HfGeTe4 [Cmc21] by r²SCAN+D4 => D_calc 7.00 g/cc, formation energy with respect to competing phases -17 meV/atom [experiment: density = 7.35 g/cm³ (orthorhombic, 113 K, X-ray density)]
V2OTe2 [I4/mmm] by DFT-r2SCAN => largest atomic magnetic moment 1.29 μB, magnetization 0.00 T, magnitude of the spin polarization at the Fermi level 0.0 %, energy of the lowest non-ferromagnetic order relative to the ferromagnetic state -57 meV per magnetic atom